DFT results

IrSn₄ (Ccce), (010) biaxial strain, ε = -3.6%
functional: PBEsol
elastic strain energy: 33.46 meV atom⁻¹
mean in-plane stress σ∥ (positive = tensile): -6.998 GPa